Calculated properties

compound & symmetry & method & effective mass of electrons [m_0] \\
\hline
NaLiS2 & P-6m2 & TPSS & 0.27 \\